First-principles data

Formula; System; Functional; Remark; Energy of reaction (final minus initial state) [eV]
a Si dangling bond (backed by one Ge, one O and one Si) near the interface of HfO2/SiO2 on Si0.75Ge0.25(001) strained to Si; 0.6 Å into the Si0.75Ge0.25 from interface 1, the upper (001) face of Si0.75Ge0.25 against SiO2, total charge 0, reaction: among the atoms of Si-Cl + H2O, a step that breaks Si-Cl and O-H and forms Si-O, Hf-Cl and O-H; r2SCAN; "one path at one site in one model; not checked against measurements"; -2.02